- Ba3Sr3AgIn2 (space group P-62m, #189): DFT (r2SCAN) Ba atomic magnetic moment μ(Ba) 0.05 Bohr magnetons, Sr atomic magnetic moment μ(Sr) 0.03 Bohr magnetons, Ag atomic magnetic moment μ(Ag) 0.10 Bohr magnetons, In atomic magnetic moment μ(In) 0.14 Bohr magnetons
- BeCoSi2O6 (space group Ibam, #72): r2SCAN+U a-axis hole mass mh,a 2.6 mₑ
- Rb2CuF4 (space group Cmce): r2SCAN+U formation enthalpy -2.6 eV atom⁻¹
- La2Ag4Al5 (space group Immm, #71): DFT (r2SCAN) width of the energy range where the principal components of Re ε differ in sign 0.00 eV, average interband contribution to Im(ε) in the 800–2500 nm range 40